DFT results

LAK predicts that Zr3N2 in No. 167 has an average DOS within approximately ±0.4 eV of the Fermi level of 0.464 states/eV per atom.

SCAN+rVV10 gives Tl substituting for Ga (site 1 of 3) in Ba2AgGa4Ge3 in C222 (1 in 12) an average DOS within approximately ±0.4 eV of the Fermi level of 0.350 states/eV per atom.